Calculated properties

am-InGaZnO4, O atom (bonded to 1 In, 1 Ga and 2 Zn; 2.92 Å from the defect) at interstitial H (charge +1; as a hydroxyl; nearest metals Ga at 2.3 Å, Zn at 2.5 Å, Zn at 2.5 Å, In at 2.6 Å and Zn at 2.7 Å) by HSE06 on r2SCAN geometries (remark: such values missed their lab check; a learned potential made the glass) => ¹⁷O quadrupole coupling C_Q (eQV_zz/h) 2.87 MHz